Calculated properties

* PrRh2Si2 (#139): r2SCAN shear modulus 88.9 GPa, Young's modulus 221 GPa, Poisson's ratio σ 0.24, theoretical density 7.79 g/cm^3, bulk modulus −V(∂P/∂V) 142 GPa, universal anisotropy index A^U 0.48